compound; space group; case; method; remark; highest zone-center phonon frequency [cm-1]
cubic OsBaO3; Pm-3m, No. 221; external pressure of 12 GPa; DFT-r2SCAN; without LO-TO splitting; 648